Compound	Case	Theory	Remark	Result
anatase (titanium dioxide)	palladium interstitial (Pdᵢ), most stable configuration on the diffusion path	HSE	not checked against measurements	min eig(Pij), elastic dipole tensor, q = +2, EF − E_VBM = 0 (positive for expansion) 10.4 eV; intermediate principal value of the elastic dipole tensor (positive = expansive) for charge state +2, Fermi level at the VBM 14.7 eV; maximum eigenvalue of the elastic dipole tensor Pij for q = +2 and EF = E_VBM (positive = expansive) 14.7 eV
fluorine interstitial defect in amorphous In-Ga-Zn oxide of metal composition In:Ga:Zn = 3:1:1	averaged over sites	HSE06 (relaxed in HSE06)	a learned potential made the glass; not checked against measurements; a lower hop is often missed; one hop doesn't show how mobile it is	minimum F jump barrier, charge state -1 0.89 eV